Simulation summary

At the PBEsol level, ordered Sn₀.₅Si₀.₅O₂ (space group Cmmm) ((001) in-plane biaxial strain of +3%) shows an energy relative to the unstrained cell of 20.39 meV/atom and a mean in-plane stress, positive in tension of 10.63 GPa. At the LDA level, a sheet of SeTeW (uniaxially strained by +2.25% along a shortest lattice vector, transverse dimensions unchanged) shows an energy relative to the unstrained cell of 5.542 meV/atom and a uniaxial stress, positive in tension of 2.418 N/m. According to SevenNet-l3i5 (machine-learned potential), a sheet of Fe2SbPSe6 (+3% biaxial strain in its plane) has an energy relative to the unstrained cell of 8.041 meV/atom and a mean in-plane stress, positive in tension of 1.217 N/m. At the PBEsol level, tetragonal CaTiO3 (space group I4/mcm) (+2.4% biaxial strain in the (001) plane) shows an energy relative to the unstrained cell of 11.93 meV/atom and a mean in-plane stress, positive in tension of 7.188 GPa.